Q: What does hybrid DFT (HSE06) give for amorphous SiTaOxNy (Si:Ta = 82:18, O:N = 78:22) (remark: a learned potential made the glass)?
A: The calculated band gap (tail states included) is 3.469 eV.

Task: estimate the r²SCAN+rVV10 result for amorphous Ti0.49Ta0.23Ge0.2Nb0.08O2.155 (remark: a learned potential made the glass).
Answer: isochoric specific heat capacity from harmonic phonons at 100 K 0.189 J/(g K), isochoric specific heat capacity from harmonic phonons at 150 K 0.288 J/(g K), isochoric specific heat capacity from harmonic phonons at 200 K 0.366 J/(g K), isochoric specific heat capacity from harmonic phonons at 250 K 0.425 J/(g K), isochoric specific heat capacity from harmonic phonons at room temperature 0.470 J/(g K) and isochoric specific heat capacity from harmonic phonons at 400 K 0.530 J/(g K)